DFT results

At the r2SCAN+rVV10 level, SrNiSb (P-6m2) shows a DOS at the Fermi level of 0.66 per eV per atom.
At the DFT-r2SCAN level, Ca₂Ni₂GaC (Immm, #71) shows a bare intraband plasma frequency ħω_p of 3.89 eV, a minimum principal-axis bare plasma energy ħω_p,min of 1.98 eV, a lowest plasmon energy of 13.63 eV, a solar absorptance α_s (opaque) of 51 %, a visible light transmittance of a 10 nm film of 37 % and a width of the hyperbolic frequency range of 0.00 eV.
At the r2SCAN+U level, CrNb₂O₆ (C2/m, #12) shows a band gap pressure coefficient of -32.8 meV/GPa, a calculated change in band gap per unit volumetric strain of 3.87 eV, a logarithmic derivative of the magnetic moment with respect to volume of 0.03 and a bulk modulus of 118 GPa.
At the DFT-r2SCAN level, Sc3MoRu4 (R-3m) shows a resistivity × MFP, worst axis of 16.7 ×10⁻¹⁶ Ω m².